crystal  symmetry  method  remark  energy of mixing from Sn4Ge3Si3 and Sn4Ge3Pb3 in the R3m structure [meV/atom]
Sn4Ge3Pb2Si  #160  rev-vdW-DF2  doubtful: the cell and its end members may not have kept one structure  52.61